Simulation summary

PtS7SeSn3 (R3m, rhombohedral) by DFT (PBE) => calculated largest energy gap near the Fermi level 0.777 eV, calculated occupied-unoccupied gap 0.777 eV